HSE06 ΔSCF on r2SCAN+rVV10 geometries predicts that a Hf atom (in C12H33HfN4; bonded to 4 N, and to 2 O of the surface) of reacted Hf(NEtMe)4 (turned into C12H33HfN4 (with H from the slab, on O)) on amorphous HfO2 with 6.7 OH groups/nm² (coverage 0.42 per nm²) (remark: its lab check passed, but had no case like this; one small patch, and a learned potential made the glass; its calibration, in a metal, may not carry over; other products may be lower; less sure for a transition metal in a compound) has a core-level Hf 4f7/2 binding energy (from the vacuum level of the adsorbate-free surface, calibrated to one measured line) of 19.72 eV.